Calculated properties

We ran GGA-PBEsol on Os on Rh's site at the 1/2⟨110⟩ edge dislocation in Rh (Fm-3m) (Burgers vector 1/2⟨110⟩, line along ⟨112⟩, glide plane (111), one defect per 9.3 Å of line) (remark: the same calculation in r2SCAN missed its lab check in other metals) and found that its E_b to the dislocation, positive if attractive is 0.03 eV.

We ran PBEsol ΔSCF on r2SCAN+rVV10 geometries on a C atom (bonded to 3 H and Si; one of 3 alike) of intact adsorbed SiHMe3 on adsorbate-free Si(100) with buckled Si-Si dimers in a p(2×2) arrangement (surface concentration Γ = 0.85 nm⁻²) (remark: not checked against measurements) and found that its core-level C 1s binding-energy shift (relative to C bonded to 3 H and Si in gaseous SiHMe3) is -0.48 eV.

When Cp(ads) → cyclo[CCHCHCHCH](ads) + H(ads) on NiAl(110) (Al/Ni termination) is calculated with rev-vdW-DF2 (remark: the barrier may be too low, as DFT didn't follow the whole path), the length of the breaking C-H bond in the transition state is 1.81 angstrom, the magnitude of the imaginary frequency at the transition state in the rigid-slab approximation is 694 1/cm, the total net Bader charge of the adsorbed species in the TS geometry is -1.17 e and the zero-point energy contribution to the forward activation barrier is -0.17 eV.

When ZrO2:Sr (3.12 cat%) in the monoclinic P21/c phase with compensating V_O on 1.56% of sites (in-plane lattice fixed to the polar phase's (111) plane at +1% biaxial strain, most stable orientation of this phase, one Zr31SrO63 special quasirandom structure) is calculated with r2SCAN+rVV10 (remark: not checked against measurements), the one third of the trace of the static dielectric tensor at fixed strain is 21.5, the static ε^S_33 in the film frame, long axis at ~55° and twofold axis at ~55° to the film normal, normal within the obtuse monoclinic angle is 23.1, the one third of the trace of the optical dielectric tensor is 5.00, the lowest principal static κ at fixed strain is 19.4, the intermediate principal static dielectric constant (strain-clamped) is 21.6 and the ε_max^S (static, largest principal value) is 23.4.

We ran r2SCAN+rVV10 on the reaction Hf(NMe2)4 → C8H23HfN4* + H* (by C-H scission; Hf(NMe2)4 = tetrakis(dimethylamido)hafnium) at a full inhibitor layer of iodoethane (bound by EtI → C2H4* + I* + ½ H2; 2.5 per nm²) on bare ruthenium(0001) (A = 1.57 nm² per cell) (remark: not checked against measurements) and found that its ΔE‡ relative to the separated reactants is -0.20 eV, its energy barrier with respect to the adsorbed state is 0.80 eV, its E_TS(inhibited) − E_TS(uninhibited), each at its best site is 3.37 eV and its final-state energy with products adsorbed, relative to reactants at infinite separation is -0.44 eV.

When AlCl3 adsorbed on bare TiN(111), ending in Ti (coverage 1.08 per nm², intact) is calculated with vdW-DF2 (remark: the same calculation in r2SCAN+rVV10 missed its lab check; at best metastable, as a reacted form is lower in r2SCAN+rVV10), the E_ad referenced to 0.5 Al2Cl6 is -1.82 eV.

When the gas-phase dissociation GaMe2(NHMe)⁻ → GaMe(NHMe)⁻ + CH3 is calculated with ωB97M-V//ωB97X-D3(BJ) (remark: not checked against measurements; the ion is at best metastable), the 0 K dissociation energy is 1.73 eV.

We ran ωB97M-V//ωB97X-D3(BJ) on the gas-phase dissociation CuCp(OH)⁻ (rearranged) → Cu(OH)⁻ + Cp (remark: not checked against measurements; the double hybrid and the other functionals disagree) and found that its 0 K dissociation energy is 3.44 eV.

When the polar dissociation of an isolated Mo(C2H4)(CO)5 molecule to Mo(CO)5⁻ and C2H4⁺ by electron impact is calculated with PBE0-D3(BJ)//ωB97X-D3(BJ) (remark: not checked against measurements), the thermochemical reaction threshold ΔE(0 K) is 9.40 eV.

We ran HSE06 on phosphorus on the oxygen site (P_O) in ZnGaInO4 (P2/m) (ordered cations, at the O site with nearest neighbours 3 In + 1 Zn (d_avg = 2.12 Å), spin moment 1 μB in the +4 charge state and 0 μB in the +3 charge state) (remark: it has rearranged away from the named sites; one charge is never the lowest (negative U); an unsure charge correction) and found that its (4+/3+) thermodynamic transition level above the valence band edge is 1.86 eV and its (4+/3+) thermodynamic transition level below the conduction band edge is 1.16 eV.

When the reaction [S]* + MoCl5 → Cl* + [S]MoCl4* at a full inhibitor layer of benzenethiol (bound by PhSH → C6H5* + S* + ½ H2; 2.0 per nm²) on bare W(110) (1.48 nm² cell) is calculated with optB88-vdW//r2SCAN+rVV10 (remark: not checked against measurements; from a constrained structure, not a true saddle), the ΔE‡ relative to the separated reactants is -1.23 eV and the energy barrier with respect to the adsorbed state is 0.57 eV.

We ran ωB97M-V//ωB97X-D3(BJ) on the gas-phase dissociative electron attachment e⁻ + Mg(thd)2 → Mg(thd) + thd⁻ (thd: 2,2,6,6-tetramethyl-3,5-heptanedionato) (remark: not checked against measurements) and found that its thermochemical reaction threshold ΔE(0 K) is 2.79 eV.